Calculated properties

r2SCAN meta-GGA predicts that the (10-11) surface of Cu6Zn3As4S12 [R3] (ending in AsS over As, from the bulk band edges) has a VBM depth below vacuum of 5.77 eV.